Within MACE-MPA-0 (machine-learned potential), Ag2CrO2 (space group P-3m1, No. 164) is found to have a cell volume per atom of 14 A^3/atom.
CoHfP (space group P-6m2, No. 187) was studied in GGA-PBEsol, where its E_f equals -1.1 eV/atom.